Computed values

Calculations on ZrCr3Mo3P4 (P-6m2) with SevenNet-l3i5 (machine-learned potential) yield an E_form of -0.63 eV per atom.
Calculations on a 2D form of F8Sn2Zr (C2/m) (1 layer thick) with rVV10 yield an E_form of -3.00 eV per atom.
Calculations on FeGe2In3Sc3 (P-62m) with PET-OMat-S (machine-learned potential) yield an E_form of -0.41 eV per atom.
With BEEF-vdW, we obtain for D019 SnTi3 (remark: doubtful: it includes the strain energy of another functional's geometry) an E_form of -0.27 eV per atom.